TASK gives an In vacancy near the interface of amorphous HfO2 on amorphous In2O3 (3.0 Å into the amorphous In2O3 from interface 1) (remark: one site in one model; one charge is only metastable; the glass itself may hold the carrier; includes a wider rearrangement of the stack; the same calculation in HSE06 missed its lab check) a +3/+1 CTL referenced to the VBM of amorphous In2O3 of -0.10 eV and a -1/-2 CTL referenced to the VBM of amorphous In2O3 of 2.04 eV.